CHGNet 0.3.0 (machine-learned potential) gives B2 Fe1 [P6/mmm] (+2.4% axial strain in the [0001] direction) an energy relative to the unstrained cell of 1.043 meV/atom and a uniaxial stress, positive in tension of 1.462 GPa.
PET-OMat-S (machine-learned potential) predicts that TiV2 [Fd-3m] (+1.5% uniaxial strain along [111]) has an energy relative to the unstrained cell of 0.025 meV/atom and a uniaxial stress, positive in tension of -0.053 GPa.